Task: estimate the HSE06-D3(BJ) on r²SCAN+rVV10 geometries result for monolayer AlS (GaSe type) on monolayer HfS₂, antiparallel-stacked, AbC BaaB (stacking written from the bottom layer up, anion sites capitalized, lattice mismatch fully accommodated by strain) (remark: not checked against measurements).
Answer: dipole potential step (upper vacuum relative to lower vacuum) -4.8 mV

Q: What does HSE06-D3(BJ) on r²SCAN+rVV10 geometries give for a bilayer of PtSSe (Se-Pt-S from the bottom) on ZrS2 in AbC CbA stacking (sites lettered from the bottom, anions in capitals, strained to a common lattice) (remark: not checked against measurements)?
A: The dipole potential step (upper vacuum relative to lower vacuum) is -632.8 mV.